DFT results

PdTaBO6 (space group Pna21) was studied in r2SCAN, where its net magnetic moment μ equals 0.0 μB per atom. monoclinic niobium dinitride (NbN2) (space group No. 12) was studied in r2SCAN, where its net magnetic moment μ equals 0.0 μB per atom. Cr2Bi3 (space group P-3m1) was studied in r²SCAN+rVV10, where its net magnetic moment μ equals 0.0 μB per atom. Within r²SCAN+U+rVV10, triclinic Ni1 O5 P1 Y1 (space group No. 2) is found to have a net magnetic moment μ of 0.0 μB per atom. Within r²SCAN+rVV10, Ba2CuZrN3 (space group Pmma) is found to have a net magnetic moment μ of 0.0 μB per atom. Within r2SCAN, hexagonal Au1 C5 Ta6 (space group No. 194) is found to have a net magnetic moment μ of 0.0 μB per atom. Y3ScP4 (space group C2/m) was studied in r2SCAN, where its net magnetic moment μ equals 0.0 μB per atom. Within r2SCAN, Nb2HgZn2Al2Si2 (space group P21/m) is found to have a net magnetic moment μ of 0.0 μB per atom. monoclinic Ba4 Cr2 K2 O24 Ru4 Sr2 Ti1 Zr1 (space group No. 12) was studied in r2SCAN, where its net magnetic moment μ equals 0.0 μB per atom. Within r2SCAN, triclinic Ag2 As1 Cu1 O4 (space group No. 1) is found to have a net magnetic moment μ of 0.0 μB per atom. BiPO4 (space group P213) was studied in r2SCAN, where its net magnetic moment μ equals 0.0 μB per atom. orthorhombic As3 Co2 Ta1 (space group No. 62) was studied in r²SCAN+rVV10, where its net magnetic moment μ equals 0.4 μB per atom.